Crystal & Symmetry & Theory & Result \\
\hline
F5 Fe1 K2 & C2/m & r2SCAN+U & effective mass of electrons along the crystallographic b axis 21 mₑ \\
Ca1 F6 K2 Mg1 & P4/mmm & r2SCAN meta-GGA & mn* parallel to the (001) plane 0.54 mₑ; effective electron mass in the c direction 0.55 mₑ \\
ordered Cs₁.₅Na₀.₅AgBi & Pm & r2SCAN+rVV10 & effective mass of electrons along the crystallographic b axis 0.24 mₑ; effective electron mass in the c direction 0.31 mₑ; effective electron mass along a* 0.37 mₑ \\
Ag1 K2 Pa1 Se4 & P2/m & r2SCAN+rVV10 & effective mass of electrons along the crystallographic b axis 3.7 mₑ \\
O2 Pb2 Se1 Sr1 & P2₁/m & r2SCAN meta-GGA & effective electron mass at 19° to the c direction 0.35 mₑ; effective mass of electrons along the crystallographic b axis 0.52 mₑ; electron eff. mass (19° off the (100) normal) 1.5 mₑ \\
Na2TmSbSe4 & P2/m & r2SCAN+rVV10 & effective mass of electrons along the crystallographic b axis 0.18 mₑ; me* at 2° from a 0.35 mₑ; conduction-band effective mass at 2° from the normal to the (001) plane 0.80 mₑ \\
H8 Na3 W1 & I4̄2m & r2SCAN meta-GGA & mn* parallel to the (001) plane 14 mₑ; effective electron mass in the c direction 6.4 mₑ \\
YCuOS & P4/nmm & r2SCAN meta-GGA & mn* parallel to the (001) plane 0.33 mₑ; effective electron mass in the c direction 0.63 mₑ \\
Ta3O7F & Cmmm & r2SCAN meta-GGA & effective electron mass in the c direction 0.26 mₑ; a-axis electron effective mass 0.87 mₑ; effective mass of electrons along the crystallographic b axis 1.0 mₑ \\
Cu1 O1 S1 Sc1 & P4/nmm & r2SCAN meta-GGA & mn* parallel to the (001) plane 1.5 mₑ; effective electron mass in the c direction 1.4 mₑ \\
monoclinic InVO4 & C2/m & r2SCAN meta-GGA & effective electron mass at 30° to the c direction 2.4 mₑ; effective mass of electrons along the crystallographic b axis 2.7 mₑ; electron eff. mass (30° off the (100) normal) 15 mₑ \\
Br8 Mn1 Na3 Tl3 & R3̄m & r2SCAN+U+rVV10 & mn* parallel to the (001) plane 0.64 mₑ; effective electron mass in the c direction 0.53 mₑ \\